Computed values

monoclinic Mg2Au3Ag4 [C2/m, No. 12] by EAM (force field) → wavenumber of the lowest-lying optical phonon at the Brillouin zone centre (negative if imaginary) 47.44 cm-1
monoclinic NaHSe [P21/m, No. 11] by HSE06 → wavenumber of the lowest-lying optical phonon at the Brillouin zone centre (negative if imaginary) 52.70 cm-1